Computed values

Formula & Case & Method & Remark & Result \\
\hline
Cl-terminated Si(100)-(2×1) (one Cl per dimer atom) & etch step (*Si)2(*SiCl)SiCl + ClF(g) → (*Si)2SiClF + *SiCl2 (ClF breaking the Si-Si dimer bond), 1.18 nm² surface cell & HSE06-D3(BJ)//r2SCAN+rVV10 with a ωB97M-V cluster correction & r2SCAN+rVV10 missed its lab check on barriers; a lower path may exist; for an etchant aimed at that atom, though a free one may go elsewhere; the molecule's second half may instead land elsewhere or escape & backward barrier 4.40 eV \\
gaseous CuBr & name: copper monobromide & binary-encounter-Bethe (BEB) theory on G0W0 levels//ωB97X-D3(BJ) & not checked against measurements & total ionisation cross section σ_ion for 10 eV electrons 0.0919 Å²; total ionisation cross section σ_ion for 12 eV electrons 0.651 Å²; total ionisation cross section σ_ion for 15 eV electrons 1.73 Å²; total ionisation cross section σ_ion for 20 eV electrons 3.18 Å²; total ionisation cross section σ_ion for 30 eV electrons 5.15 Å²; total ionisation cross section σ_ion for 50 eV electrons 6.93 Å² \\